When AlNbO₄ (aluminum orthoniobate) (P2/c) ((100) in-plane biaxial strain of +2%) is calculated with SCAN0, the computed bandgap energy is 5.7 eV.
We ran PBEsol on Sr₂AuO₂Br (R3̄m) and found that its εs is 9.
We ran MACE-MPA-0 (machine-learned potential) on ScMnNiPt (F4̄3m) (with the lattice vectors of ScMnRhPt) and found that its lowest zone-center optical phonon frequency (negative if imaginary) is 77.31 cm^-1.
We ran PBEsol on KLiZnO₂ (P3m1) and found that its εs is 10.
When BaZnAgSnGe (Imm2) is calculated with PBEsol, the mean atomic volume is 23 Å^3/atom.
We ran DD-r²SCANH on BaSrHf3O8 (Cm) and found that its computed bandgap energy is 7.1 eV.
We ran LDA on Sr₂CaO₃ (P3̄m1) and found that its elastic Debye temperature θD is 503.4 K.
We ran r²SCAN+SOC on Ti₂In₂N (R3̄m) and found that its enthalpy of formation is -0.9 eV/atom.
We ran PBEsol on In₃Ga (I4/mmm) (remark: doubtful) and found that its mean Fermi speed is 13.63 10⁵ m/s.
We ran r²SCAN on Lu₂YBiO₆ (R3) (with the lattice vectors of Lu₂BiSbO₆) and found that its εs is 26.
When AgCu₂AsSe₄ (Pmn2₁) is calculated with r²SCAN, the bulk modulus K is 61 GPa.
When ZnGePAs (I2₁2₁2₁) is calculated with PBEsol, the enthalpy of formation is -0.2 eV/atom.
When Mg₂Al₂S₃Te₂ (P3̄m1) is calculated with MACE-MPA-0+D3(BJ) (machine-learned potential), the lowest zone-center optical phonon frequency (negative if imaginary) is 31.85 cm^-1.
When InB3P2Sb2 (P-4m2) is calculated with PET-OMat-S (machine-learned potential), the C44 is 74.35 GPa, the νH is 0.224, the Vickers hardness predicted by an empirical model is 9.326 GPa, the longitudinal wave speed cL in a polycrystal is 5.811 km s⁻¹, the vt (polycrystal) is 3.464 km s⁻¹ and the elastic Debye temperature θD is 433.6 K.
When VRu₂Zn (P4/mmm) is calculated with MACE-MPA-0 (machine-learned potential), the G_Hill is 105.8 GPa, the Young's modulus (Voigt–Reuss–Hill average) is 275.0 GPa, the C11 is 374.7 GPa, the C12 is 206.9 GPa, the C13 is 150.4 GPa and the C33 is 309.7 GPa.
We ran r²SCAN on double perovskite Ba₂CdWO₆ and found that its mean atomic volume is 15 Å^3/atom.